1. V_O with added H near the a-Hf₀.₅Zr₀.₅O₂/a-SiO₂ interface, at a depth of 0.3 Å in amorphous Hf₀.₅Zr₀.₅O₂ from interface 1: TASK (remark: one site in one model; one charge is only metastable; the passivant doesn't stay bonded at the defect; includes a wider rearrangement of the stack; the same calculation in HSE06 missed its lab check) thermodynamic transition level ε(+2/+1) relative to the valence band maximum of amorphous Hf₀.₅Zr₀.₅O₂ -1.12 eV